Simulation summary

MoSi2, film with its surfaces parallel to the (001) planes, about 8 Å thick, with Al for the outermost Si by DFT-PBEsol (remark: doubtful) => density of states within about 0.2 eV of the Fermi level 0.727 states/eV per atom
Mo3W [Cmmm] by DFT (LDA) => density of states within about 0.2 eV of the Fermi level 0.613 states/eV per atom, mean Fermi velocity 7.171 10⁵ m/s